Computed values

Compound	Space group	Functional	Result
C14H12CuN8S2	C2/c	r2SCAN+rVV10	electrons per atom (filled shells, H 1s) 0.7; band centre from the valence band top (filled shells, H 1s) -6.72 eV; electrons per atom (filled shells, S 3p) 4.3; band centre from the valence band top (filled shells, S 3p) -1.99 eV
Mo2Mn5SiB2	P4/mbm	r2SCAN	electrons per atom (filled shells, B 2p) 2.7; band centre from the Fermi level (filled shells, B 2p) -4.17 eV
Li4PdSnO6	C2	r2SCAN	electrons per atom (filled shells, O 2p) 5.1; band centre from the valence band top (filled shells, O 2p) -2.36 eV
FrGaH3	C2/m	r2SCAN	electrons per atom (filled shells, Ga 4s) 1.0; band centre from the valence band top (filled shells, Ga 4s) -6.18 eV; electrons per atom (filled shells, Ga 4p) 2.3; band centre from the valence band top (filled shells, Ga 4p) -1.61 eV; electrons per atom (filled shells, H 1s) 1.2; band centre from the valence band top (filled shells, H 1s) -2.61 eV